Simulation summary

Be8CoIrAl2 (P-4m2, no. 115) was studied in TASK, where its onset energy of strong light absorption (abs. coeff. 10/μm) equals 1.190 eV, its 589 nm reflectivity equals 45.25 %, its refractive index at 589 nm equals 4.579, its k (589 nm) equals 1.526, its refractive index at 193 nm equals 2.167 and its k (193 nm) equals 2.542.
Zn5HgSe3Te3 (P3m1, no. 156) (at 1 gigapascals) was studied in PBEsol, where its onset energy of strong light absorption (abs. coeff. 10/μm) equals 2.489 eV, its 589 nm reflectivity equals 28.85 %, its refractive index at 589 nm equals 3.296, its k (589 nm) equals 0.274, its refractive index at 193 nm equals 1.641 and its k (193 nm) equals 2.445.
nitrogen (N) (Immm, no. 71) (at 3 gigapascals) was studied in rev-vdW-DF2, where its onset energy of strong light absorption (abs. coeff. 10/μm) equals 7.065 eV, its 589 nm reflectivity equals 5.115 %, its refractive index at 589 nm equals 1.585, its k (589 nm) equals 0.000, its refractive index at 193 nm equals 1.904 and its k (193 nm) equals 0.000. In the lab, N2 (solid) at ambient pressure shows a refractive index of 1.22 (at 488 nm, 60 K).
LuCuO3 (Pbcm, no. 57) was studied in r2SCAN, where its onset energy of strong light absorption (abs. coeff. 10/μm) equals 1.545 eV, its 589 nm reflectivity equals 36.53 %, its refractive index at 589 nm equals 2.711, its k (589 nm) equals 1.821, its refractive index at 193 nm equals 1.946 and its k (193 nm) equals 0.452.